Ga4Sc2AlInO12 (P1) / DFT-PBEsol / average volume per atom 11.4 Å³ per atom
Pb2Cd2SeS3 (I4/mmm) / DFT-PBE (remark: doubtful: it includes the strain energy of another functional's geometry) / ΔH_mix relative to PbCdS2 (P4/mmm) and PbCdSe2 (P4/mmm) -3.007 meV atom⁻¹